First-principles data

When trisilylamine adsorbed on bare Ge(100), with buckled dimers (p(2×2)) (molecularly adsorbed at 0.78 per nm²) is calculated with r2SCAN+rVV10 (remark: at best metastable, as a reacted form is lower in r2SCAN+rVV10), the d_min(N_ads-Ge_surf) is 2.21 Å, the largest change in Si-N bond length on adsorption is 0.075 Å and the largest change in Si-H bond length on adsorption is -0.011 Å.